Computed values

DFT-PBEsol gives monoclinic Na5In3O4 (space group C2/m) a Na-site bond length averaged over the 2 nearest neighbours of 2.390 Å.